DFT results

Zr₂Ta₂CoIrSi₄ in C222 by DFT-HSE06 (remark: doubtful: the cell and its end members may not have kept one structure) => E_mix (ref. ZrTaCoSi₂ and ZrTaIrSi₂, both I4̄m2) 11.12 meV per atom